Computed values

compound  symmetry  case  theory  remark  result
TiNbMo2N4  P-6m2  -  PBEsol  -  energy of formation -1.04 eV/atom
HoRu2Si2  I4/mmm, #139  -  HSE06  -  net moment 0.82 μB/atom
TiSnPtS6  Cm, #8  2D slab, 1L  rVV10  -  hole mass (harmonic mean over directions) 0.361 m_e
CaPdSn  P31m  Cu substituting for Pd (next to 6 Ca and 3 Sn), 1 in 9  PBEsol  -  substitution energy 1.21 eV
InGa4AsSb4  Cm, #8  -  HSE06  -  shortest distance between two atoms 2.486 Å
FeAl2Cd4  C2/m, #12  -  mBEEF  doubtful: it includes the strain energy of another functional's geometry  energy of mixing from FeAl6 and FeCd6 in the Cmcm structure 97.20 meV/atom
Cu3Ag6Pd3Sn4  Cm, #8  -  SevenNet-0 (machine-learned potential)  -  shear modulus (Hill average) 16.73 GPa; Young's modulus (Hill average) 47.44 GPa; highest zone-centre vibration of the computed cell 172.9 cm⁻¹; energy of mixing from Cu3Ag3Sn2 and Ag3Pd3Sn2 in the Pmm2 structure -18.84 meV/atom; Poisson's ratio (Hill average) 0.418; longitudinal speed of sound in a polycrystal 3.486 km/s
(001) MgNi4As2 surface  P42/mnm, #136  3.7 Å thick  r2SCAN+rVV10  -  work function 4.59 eV
(10-10) Zr2Fe3Si surface  P63/mmc, #194  4.3 Å thick  HSE06  doubtful: it includes the strain energy of another functional's geometry  surface energy 2.18 J/m2
(110) Ta2MoPd surface  P4/mmm, #123  11.4 Å thick  HSEsol  doubtful: it includes the strain energy of another functional's geometry  surface energy 2.56 J/m2
TiPt12Sn3  P4/mmm, #123  In(Sn) defect (site 1 of 2), 1-in-6 replacement  r2SCAN+SOC  doubtful: it includes the strain energy of another functional's geometry  substitution energy -0.47 eV
(110) TaW2Mo8 surface  C2/m, #12  8.3 Å thick  PBEsol  -  density of states within about 0.2 eV of the Fermi level 0.915 states/eV per atom
Ca3Ni2Ga3  C2/m, #12  -  MACE-MPA-0 (machine-learned potential)  without LO-TO splitting  top optical phonon 254 cm-1
(110) Zr2MnCu surface  P4/mmm, #123  9.0 Å thick  PBEsol  -  surface energy 1.89 J/m2
(010) Mg2Zn3SSe4 surface  Cm, #8  6.0 Å thick  HSE06  -  theoretical smallest direct gap 3.320 eV
(100) CaMgSi2P4 surface  I-4, #82  15.8 Å thick  PBEsol  -  theoretical band gap 0.77 eV
Mg2SiO4 (magnesium orthosilicate)  Fddd, #70  (001) surface plane, 13.5 Å thick  SCAN+rVV10  -  ionization energy 7.17 eV
Al2Nb2C3  C2/m  -  PET-OMAD-S (machine-learned potential)  -  bulk modulus 178 GPa
Hf2ZrS4Se2  P3m1, #156  Br(Se) defect (next to 3 Hf), 1-in-8 replacement  r2SCAN+D3(BJ)  doubtful  net spin moment of the cell 0.215 μB; largest spin moment on one atom 0.027 μB
Ti3Ir  Fm-3m  neutral B interstitial, 32-atom cell  r2SCAN+rVV10  -  density of states within about 0.4 eV of the Fermi level 1.248 states/eV per atom
(110) IrPtNi3Al5 surface  P4mm, #99  8.2 Å thick  r2SCAN  -  surface energy 1.70 J/m2
Na2AgTlCl6  R3, #146  Pb(Tl) defect, 1-in-4 replacement  DD-r2SCANH  doubtful  net spin moment of the cell 1 μB
Sn2GeSi5  P3m1, #156  Sb(Ge) defect (site 2 of 2), 1-in-6 replacement  B3PW91  -  largest spin moment on one atom 0.043 μB
ZrFe4SiGe  Cmmm, #65  -  rMS-RPBEl  -  density of states within about 0.4 eV of the Fermi level 0.707 states/eV per atom; spin polarisation near the Fermi level -7.89 %; largest spin moment on one atom 1.184 μB